Calculations on a surface O atom (bonded to H and Si, and to Al of the adsorbate; 0.4 Å below the adsorbate-free surface's top heavy atom) beside intact adsorbed AlMe2(OiPr) on dried amorphous SiO2, with strained, exposed Si and 1.4 free OH per nm² (coverage 0.69 per nm²) with r²SCAN on r²SCAN+rVV10 geometries (remark: one small patch, and a learned potential made the glass; the surface is metastable, as it has a lower form; at best metastable, as a reacted form is lower) yield a Bader effective charge of oxygen in the ground state of -1.51 e and an O Bader charge (core-hole state, incl. hole charge) of -0.91 e.
With r²SCAN on r²SCAN+rVV10 geometries, we obtain for a surface O atom (bonded to 2 Ru, and to Hf of the adsorbate; 0.5 Å above the adsorbate-free surface's top heavy atom) beside intact adsorbed HfBr4 on Ru(0001), with a quarter layer of O in hcp hollows (2×2) (coverage 0.99 per nm²) (remark: partly dissociated, with a bond stretched by over 18%; a bond of the surface opens) a Bader effective charge of oxygen in the ground state of -1.05 e and an O Bader charge (core-hole state, incl. hole charge) of -0.72 e.
Calculations on a surface O atom (bonded to 2 Hf; level with the surface's top heavy atom; one of 3 alike) of bare monoclinic HfO2(-111) with r²SCAN on r²SCAN+rVV10 geometries yield a Bader effective charge of oxygen in the ground state of -1.20 e and an O Bader charge (core-hole state, incl. hole charge) of -0.72 e.
Calculations on a surface O atom (bonded to H and Al, and to In of the adsorbate; 0.1 Å below the adsorbate-free surface's top heavy atom) beside reacted InMe3 (split into C2H6In (on O) and CH3 (on Al)) on a-Al2O3 with OH coverage of 7.2 nm⁻² (0.90 nm⁻² coverage) with r²SCAN on r²SCAN+rVV10 geometries (remark: one small patch, and a learned potential made the glass; the surface is metastable, as it has a lower form; other products may be lower) yield a Bader effective charge of oxygen in the ground state of -1.43 e and an O Bader charge (core-hole state, incl. hole charge) of -0.84 e.
With r2SCAN, we obtain for a Si–Al defect pair (SiGa–AlGa) in beta-Ga2O3 in C2/m, no. 12 (q = +1, 6-fold and 4-fold coordinated Ga sites, host Ga–O bond lengths 1.94–2.07 Å and 1.84–1.87 Å, respectively) a Bader partial charge q on one oxygen atom lying 0.9 Å from the defect center of -1.58 e, an average Bader charge of 2 O atoms 2.1 Å from the defect center of -1.40 e, a Bader partial charge q on one oxygen atom lying 2.2 Å from the defect center of -1.50 e, a mean net Bader charge of 2 oxygen atoms located 2.8 Å from the center of the defect (algebraically lower of 2 site types there) of -1.48 e, an average Bader charge of 2 O atoms 2.8 Å from the defect center (higher-valued of 2 types at that distance) of -1.38 e and a Bader partial charge q on one gallium atom lying 2.9 Å from the defect center of 1.99 e.
With r2SCAN, we obtain for a titanium–oxygen divacancy (VTi–VO) in anatase (TiO2) (charge -2, atom: O with 2 Ti at 1.82 Å, 2.0 Å from the defect) (remark: HSE06 may give another structure) a ground-state partial charge on oxygen from Bader analysis of -1.00 e and a shift in the QTAIM atomic charge of O from its value in the defect-free crystal of 0.16 e.
Calculations on O-site Br (BrO) in bixbyite In2O3 (charge +1, atom: O with 4 In at 2.07 to 2.24 Å, 4.4 Å from the defect) with r2SCAN yield a ground-state partial charge on oxygen from Bader analysis of -1.27 e and a shift in the QTAIM atomic charge of O from its value in the defect-free crystal of 0.02 e.
With r2SCAN, we obtain for Ga-site Si (SiGa) in monoclinic ZnGaInO4 in P2/m, no. 10 (Ga and Zn ordered in rows, charge +1, atom: O with 1 Si at 1.64 Å and 2 Zn at 2.04 Å, 1.6 Å from the defect) a ground-state partial charge on oxygen from Bader analysis of -1.51 e and a shift in the QTAIM atomic charge of O from its value in the defect-free crystal of -0.21 e.